crystal & method & formation energy [eV per atom] \\
\hline
c-sodium tetraselenophosphate & DFT (r2SCAN) & -0.91 \\